{"formula": "C₆H₆O₇", "sg": "P2₁2₁2₁", "xc": "r2SCAN+rVV10", "computed E_g^dir [eV]": 4.925}
{"formula": "ordered Ga₀.₂₅Al₀.₇₅Sb", "sg": "P4̄3m", "xc": "HSE06@PBE", "computed E_g^dir [eV]": 1.278}
{"formula": "barium hafnium titanium oxide (Ba₃HfTi₂O₉)", "sg": "Amm2", "case": "-1.5% (010) biaxial strain", "xc": "HSE06", "computed E_g^dir [eV]": 4.199}
{"formula": "rubidium lanthanum bismuth sulfide (Rb₂LaBiS₄)", "sg": "P2/m", "case": "pressurized to 1 GPa", "xc": "TASK", "computed E_g^dir [eV]": 3.253}